DFT results

Crystal	Space group	Case	Method	Remark	Highest-frequency Γ mode without LO–TO splitting [cm⁻¹]
beta-Cu2HgI4	-	-3% uniaxial strain parallel to [001]	GFN1-xTB (tight binding)	without LO-TO splitting	180
Cu2HgSiSe4	I-42m, No. 121	-	PET-OMAD-S (machine-learned potential)	without LO-TO splitting	401